r2SCAN+D4 gives C₂H₂N₃Cl (space group P2₁) a formation energy of 0.2 eV atom⁻¹.